crystal & case & theory & remark & result \\
\hline
thermal ALD of Ru on Ru(0001) from Ru(acac)2(CO)2, then N2O & doses: 10 Pa for 2 s then 100 Pa for 10 s, with 5 s purges, acac: acetylacetonate & a mean-field microkinetic model on r2SCAN+rVV10//rev-vdW-DF2 (worse than guessing on published processes) & this model missed its lab check; the model has no sink for the precursor's carbon, so any that stays limits growth; self-limited growth & net Ru deposition per ALD cycle at 400 °C 3.0 atoms/nm² \\
three-step Ru$_{3}$(CO)$_{12}$/SiH$_{4}$/H$_{2}$ thermal ALD process for RuSi on Ru/Si-terminated RuSi(110) (CsCl structure) & doses: 10 Pa for 2 s then 100 Pa for 10 s then 100 Pa for 10 s, with 5 s purges & a mean-field microkinetic model on RPBE//rev-vdW-DF2 (worse than guessing on published processes) & this model missed its lab check; growth from the precursor alone may be false; the model has no sink for the precursor's carbon, so any that stays limits growth; unlimited, CVD-like growth from an endless supply of gas, off the film's composition, with solid C favoured & net Ru deposition per ALD cycle at 100 °C 12 atoms/nm²; net Si deposition per ALD cycle at 100 °C 18 atoms/nm² \\